Task: estimate the HISS result for Ir replacing Zr (Ir<sub>Zr</sub>) in baddeleyite (zirconia) (net spin 1 μB at charge -2 and 0 μB at charge -3) (remark: one charge is never the lowest (negative U); such values missed their lab check).
Answer: reorganization energy in charge state -2, from the optimized geometry of charge state -3 0.97 eV, Huang–Rhys factor S for relaxation in charge state -2 from the geometry of charge state -3 32, effective phonon energy ħΩ in charge state -2, along the -2/-3 configuration coordinate 24 meV, reorganization energy in charge state -3, from the optimized geometry of charge state -2 1.09 eV, Huang–Rhys factor S for relaxation in charge state -3 from the geometry of charge state -2 31 and effective phonon energy ħΩ in charge state -3, along the -2/-3 configuration coordinate 29 meV

Q: What does HSE give for a Cu interstitial defect (Cu<sub>i</sub>) in α-alumina (net spin 0 μB at charge +1 and 1 μB at charge 0) (remark: one charge is never the lowest (negative U); from an extrapolated curve; such values missed their lab check)?
A: The reorganization energy in charge state 0, from the optimized geometry of charge state +1 is 1.85 eV and the Huang–Rhys factor S for relaxation in charge state 0 from the geometry of charge state +1 is 45.

Task: estimate the r²SCAN result for B on Si's site next to Ge on Si's site in α-quartz SiO2 (P3221) (net spin 1 μB at charge 0 and 0 μB at charge -1) (remark: from an extrapolated curve; such values missed their lab check).
Answer: reorganization energy in charge state 0, from the optimized geometry of charge state -1 0.63 eV and Huang–Rhys factor S for relaxation in charge state 0 from the geometry of charge state -1 15

Q: What does r²SCAN give for Mn replacing Si (Mn<sub>Si</sub>) in 3C-silicon carbide (net spin 4 μB at charge -1 and 5 μB at charge -2) (remark: one charge would lose its carrier to a band; such values missed their lab check)?
A: The reorganization energy in charge state -1, from the optimized geometry of charge state -2 is 0.28 eV, the Huang–Rhys factor S for relaxation in charge state -1 from the geometry of charge state -2 is 4.2, the effective phonon energy ħΩ in charge state -1, along the -1/-2 configuration coordinate is 58 meV, the reorganization energy in charge state -2, from the optimized geometry of charge state -1 is 0.28 eV, the Huang–Rhys factor S for relaxation in charge state -2 from the geometry of charge state -1 is 4.1 and the effective phonon energy ħΩ in charge state -2, along the -1/-2 configuration coordinate is 59 meV.

Q: What does r²SCAN give for a F–S defect pair (F<sub>N</sub>–S<sub>N</sub>) in hexagonal gallium nitride (net spin 0 μB at charge +3 and 1 μB at charge +2, in a metastable form at charge +3) (remark: one charge is never the lowest (negative U); the pair isn't bound at some charges; such values missed their lab check)?
A: The reorganization energy in charge state +3, from the optimized geometry of charge state +2 is 1.39 eV.

Q: What does HISS give for an In–Lu defect pair (In<sub>Hf</sub>–Lu<sub>Hf</sub>) in monoclinic hafnium oxide (net spin 0 μB at charge 0 and 1 μB at charge -1) (remark: one charge is never the lowest (negative U); such values missed their lab check)?
A: The reorganization energy in charge state -1, from the optimized geometry of charge state 0 is 4.57 eV.

Task: estimate the HSE result for Os replacing Al (Os<sub>Al</sub>) in wurtzite aluminum nitride (P6<sub>3</sub>mc) (net spin 1 μB at charge 0 and 2 μB at charge -1) (remark: such values missed their lab check).
Answer: reorganization energy in charge state 0, from the optimized geometry of charge state -1 0.71 eV, Huang–Rhys factor S for relaxation in charge state 0 from the geometry of charge state -1 12, effective phonon energy ħΩ in charge state 0, along the 0/-1 configuration coordinate 51 meV, reorganization energy in charge state -1, from the optimized geometry of charge state 0 0.70 eV, Huang–Rhys factor S for relaxation in charge state -1 from the geometry of charge state 0 12 and effective phonon energy ħΩ in charge state -1, along the 0/-1 configuration coordinate 49 meV

Q: What does r²SCAN give for an oxygen–zirconium divacancy (Vac<sub>O</sub>–Vac<sub>Zr</sub>) in ordered Hf<sub>0.5</sub>Zr<sub>0.5</sub>O<sub>2</sub> (Pc) (on the O site with 1 Hf + 2 Zr neighbours at a mean 2.11 Å, net spin 1 μB at charge -1 and 0 μB at charge -2) (remark: one charge is never the lowest (negative U); such values missed their lab check)?
A: The reorganization energy in charge state -1, from the optimized geometry of charge state -2 is 0.74 eV, the Huang–Rhys factor S for relaxation in charge state -1 from the geometry of charge state -2 is 20, the effective phonon energy ħΩ in charge state -1, along the -1/-2 configuration coordinate is 27 meV, the reorganization energy in charge state -2, from the optimized geometry of charge state -1 is 1.37 eV, the Huang–Rhys factor S for relaxation in charge state -2 from the geometry of charge state -1 is 41 and the effective phonon energy ħΩ in charge state -2, along the -1/-2 configuration coordinate is 29 meV.